Calculated properties

Au₃Na₂KAs₂ [R3̄m, no. 166] was studied in HSE, where its cell volume per atom equals 24 A^3/atom.